Calculated properties

gaseous SiMe2(NiPr2)⁻, singlet, anion of: (diisopropylamido)dimethylsilicon; ωB97X-D3(BJ); Si partial atomic charge (Hirshfeld): -0.06 e; Hirshfeld charge q(CH3) of each methyl ligand: -0.26 e; Hirshfeld charge on the diisopropylamido ligand: -0.41 e
aqueous-phase [VF₃(H₂O)₃]+, octahedral, doublet; ωB97M-V/SMD//B3LYP-D4 with no outer waters; IAO net charge q(V): 1.71 e; average net charge per F ligand from IAO population analysis: -0.47 e; IAO group charge averaged over the water ligands: 0.23 e; IAO partial charge of the most positively charged hydrogen atom: 0.459 e; V spin population: 0.99